* bare, unpassivated (-111) surface of the monoclinic polymorph of ZrO2, C atom (in C2H5; bonded to 2 H and C, and to Zr of the surface; C-C 1.53 Å, C-surface Zr 2.39 Å) of the adsorbed product of the step ZnEt* → Zn* + Et* (earlier: ZnEt2 dissociates at its bond to Et), coverage = 0.75/nm2: PBEsol ΔSCF on r2SCAN+rVV10 geometries (remark: its lab check passed, but had no case like this; the product may have lower forms) core-level C 1s binding energy (from the vacuum level of the adsorbate-free surface, calibrated to one measured line) 288.25 eV
* ordered In0.125Al0.875N (space group No. 8), interstitial K, ordered phase of the alloy: HSE06 distance from the K atom to its nearest neighbour, N (charge +1) 2.19 Å
* Si–Si bond oxidation in SiH(SiH3)2-SiH3 (Si cluster model) by aqueous HO2⁻, 2 more waters included explicitly, 1 mol dm⁻³ etchant, oxidation proceeds stepwise: r2SCAN-D4/SMD//B3LYP-D4 (remark: this method missed its lab check) Gibbs energy of the reactant complex relative to the separated reactants (25 °C) 28.5 kJ/mol, Gibbs energy of the first transition state relative to the separated reactants (Si-O forms, 25 °C) 34.5 kJ/mol, Gibbs energy of the intermediate relative to the separated reactants (with the bond whole, 25 °C) 17.8 kJ/mol, Gibbs energy of the second transition state relative to the separated reactants (Si-O forms, Si-Si breaks, O-O breaks and H transfer, 25 °C) 18.6 kJ/mol, Gibbs energy of the product complex relative to the separated reactants (25 °C) -473.5 kJ/mol
* gas-phase dissociation TeCl(OSiMe3) → TeCl + OSiMe3: CCSD(T)//ωB97X-D3(BJ) (remark: not checked against measurements) bond dissociation energy at 0 K 2.95 eV
* MoO2I2 on I-precovered Mo(321) (5.4 I/nm²), cell cross-section 1.11 nm^2: rev-vdW-DF2 (remark: this method missed its lab check on clean surfaces; the layer rearranges into a higher form than its reference, and a lower one may exist; it may split as it lands) change in adsorption energy from the clean surface (positive if weaker) 2.96 eV
* (101) surface of α-cristobalite SiO2 with a single-silanol density of 4.9 nm⁻², surface O atom (bonded to Si, and to Ta of the adsorbate; 0.1 Å above the adsorbate-free surface's top heavy atom) beside the adsorbed product of the step O-Ta(NMe2)4* + O3 → O-Ta(NMe2)3(NMeCH2-OOOH)* (earlier: Ta(NMe2)5 binds at O-H and loses NMe2 as HNMe2), coverage = 0.61/nm2: PBEsol ΔSCF on r2SCAN+rVV10 geometries (remark: its lab check passed, but had no case like this; the product may have lower forms) core-level O 1s binding energy (from the vacuum level of the adsorbate-free surface, calibrated to one measured line) 536.28 eV, core-level O 1s binding-energy shift (relative to the substrate's own line) -1.67 eV
* amorphous InGaZnO_x (In/Ga/Zn molar ratio 3/1/1), O atom (bonded to 1 In, 1 Ga and 1 Zn; to 2 In, 1 Ga and 1 Zn without the defect; 3.07 Å from the defect) at an O vacancy with one H 2.7 Å away (charge -1; as H on metal; the missing O was bonded to 2 In and 1 Ga; the metals nearest to the vacant site are In at 1.5 Å, Ga at 1.7 Å, In at 2.9 Å, Zn at 3.2 Å and In at 3.3 Å): HSE06 on r2SCAN geometries (remark: such values missed their lab check; a learned potential made the glass; metals trap two of the electrons, and in HSE06 such forms are almost never as stable as charge +1; includes a lasting rearrangement of the glass) quadrupole coupling C_Q of ¹⁷O 6.07 MHz
* ferroelectric orthorhombic HfO2, complex of Hf-site Al and Hf-site Sc, charge -1, spin 1/2, about C1 symmetry, nucleus: O with 1 Al at 1.91 Å, 1 Hf at 2.29 Å and 1 Sc at 2.57 Å, with the most spin: PBEsol on HSE06 geometries (remark: this charge is never the stable one; the electron may be partly the host's own) isotropic ¹⁷O hyperfine coupling a -27.7 MHz, axial ¹⁷O hyperfine coupling b (A∥ = a + 2b) -91.6 MHz, quadrupole coupling eQVzz/h of ¹⁷O -9.12 MHz, net spin on the atom (in its Voronoi cell) 0.608 electrons
* interstitial H in amorphous In-Ga-Zn oxide (In:Ga:Zn = 4:2:3), 168-atom sample no. 1: HSE06 + transition-state theory with r2SCAN prefactors (remark: a learned potential made the glass; the activation energy is too high, to judge by measurements) log10 of the diffusivity's Arrhenius prefactor in cm²/s (charge +1, 100 to 400 °C) -0.2
* AlRh (space group No. 221), Rh-site Mo: optB86b-vdW on r2SCAN geometries (remark: not checked against measurements) solution energy (against bulk Mo and bulk Rh) 2.06 eV
* the aqueous cleavage of the Ge-O bond of Ge(OH)3-OGe(OH)3 (a cluster model of GeO2) by H3PO4, 4 further explicit waters, etchant at 1 mol/L, associative path: r2SCAN-D4/SMD//B3LYP-D4 (remark: this method missed its lab check) Gibbs energy of the product complex relative to the separated reactants (25 °C) 4.2 kJ/mol
* otherwise clean AlN(11-20), reaction NH3(g) + C2H5* → NH2* + C2H6(g) (exchange with a surface group; the molecule's H atom bonds to the surface group's C atom, and the rest of the molecule stays on the surface) at a surface Al atom, a neighbouring N bears H, 1.07 nm² cell: rev-vdW-DF2//r2SCAN+rVV10 (remark: not checked against measurements) adsorption energy before reaction (negative if bound) -1.65 eV, reaction energy (from the separated reactants to the separated products) -0.99 eV
* gaseous Si(CH2Ph)(OMe)3, name: (benzyl)trimethoxysilane: G0W0@ωB97X-D3(BJ)//ωB97X-D3(BJ) (remark: not checked against measurements) binding energy of occupied level 21 (counted from the highest, with levels of like energy grouped) 22.0 eV, binding energy of occupied level 22 (counted from the highest, with levels of like energy grouped) 22.5 eV, binding energy of occupied level 23 (counted from the highest, with levels of like energy grouped) 23.4 eV, binding energy of occupied level 24 (counted from the highest, with levels of like energy grouped) 24.1 eV, binding energy of occupied level 25 (counted from the highest, with levels of like energy grouped) 26.4 eV, binding energy of occupied level 26 (counted from the highest, with levels of like energy grouped) 30.8 eV
* amorphous In-Ga-Zn oxide (In:Ga:Zn = 5:1:6), O atom (neighbours In at 2.02 Å (which has 5 O), In at 2.08 Å (5 O), In at 2.17 Å (6 O), In at 2.58 Å (6 O)), defect-free, quenched sample 6: LAK ΔSCF on r2SCAN geometries (remark: not checked against measurements; a learned potential made the glass) core-level O 1s binding-energy shift (relative to its element's mean in the defect-free film) -0.15 eV
* gas-phase dissociative electron attachment e⁻ + ZrPh(OMe)3 → Zr(OMe)3 + Ph⁻: ωB97M-V//ωB97X-D3(BJ) (remark: not checked against measurements) thermochemical threshold energy at 0 K 2.41 eV
* ZB GaAs, complex of Ga-site Si and a vacant Ga site, charge -1, spin 1/2, about C1 symmetry, nucleus: As with 3 Ga at 2.45 Å, with the most spin: HSE06 net spin on the atom (in its Voronoi cell) 0.455 electrons, net s spin on the atom (in its PAW sphere) 0.023 electrons, net p spin on the atom (in its PAW sphere) 0.228 electrons, net d spin on the atom (in its PAW sphere) -0.001 electrons